Calculated properties

compound & case & theory & remark & result \\
\hline
amorphous oxide with a metal composition of In:Ga:Zn = 4:2:3 & O atom (neighbours Ga at 1.83 Å (which has 3 O), Zn at 2.17 Å (4 O), In at 2.21 Å (5 O), In at 2.22 Å (6 O); 3.08 Å from the defect) at an O vacancy (charge +1; the missing O was bonded to 1 In, 1 Ga and 2 Zn; nearest metals Ga at 1.7 Å, Zn at 2.1 Å, Zn at 2.2 Å, In at 2.4 Å and Zn at 3.5 Å) & LAK on r2SCAN geometries & a learned potential made the glass; this form is never the stable one in HSE06 & Ns↑ − Ns↓ in the atom's PAW sphere 0.004 electrons; l = 1 projected spin population in the atom's PAW augmentation sphere 0.058 electrons \\
InGaZnO4 in a low-density amorphous state at 4.75 g/cm³ & In atom (bonded to 5 O; 2.56 Å from the defect) at an O vacancy (charge +2; the missing O was bonded to 3 In; nearest metals In at 2.2 Å, In at 2.3 Å, In at 2.6 Å, Ga at 3.3 Å and Zn at 3.7 Å) & LAK on r2SCAN geometries & such values missed their lab check, which had only other elements; a learned potential made the glass; includes a lasting rearrangement of the glass & ¹¹⁵In quadrupolar coupling constant C_Q 351 MHz \\